Calculated properties

compound, space group, case, functional, remark, formation energy [eV]
GaAuSc, "P-6m2, No. 187", "neutral gold antisite on the gallium site, 36-atom supercell, referenced to the pure elements", SevenNet-0 (machine-learned potential), -, 0.03
InAlBSb3, Imm2, "neutral Sb-on-Al antisite, 30-atom cell, from the pure elements", DFT-HSE06, doubtful: it includes the strain energy of another functional's geometry, 2.31
VCu3Se2Te2, "Cmm2, No. 35", "neutral vacancy on the copper sublattice (site 1 of 2), 32-atom supercell, referenced to the pure elements", DFT-r2SCAN, -, 0.93
LaSc3Al8, Cm, "neutral Sc vacancy (next to 12 Al and 4 Sc), 36-atom cell, from the pure elements", DFT-PBEsol, -, 2.63
Sn7Ge4Si, "P3m1, No. 156", "neutral vacancy on the tin sublattice (site 7 of 7), 36-atom supercell, referenced to the pure elements", DFT-r2SCAN, -, 2.82
IrSr5Ba4, "I4/mmm, No. 139", "neutral vacancy on the barium sublattice, 30-atom supercell, referenced to the pure elements", DFT-HSE06, doubtful: it includes the strain energy of another functional's geometry, 0.99
Al4Ga2InN7, "R3m, No. 160", "neutral vacancy on the aluminum sublattice (site 3 of 4), 42-atom supercell, referenced to the pure elements", mBEEF, doubtful: it includes the strain energy of another functional's geometry, 8.58
InSbSe3, -, "neutral vacancy on the selenium sublattice (next to 3 In and 3 Sb) in a sheet, 20-atom supercell, referenced to the pure elements", DFT (LDA), doubtful: it includes the strain energy of another functional's geometry, 1.82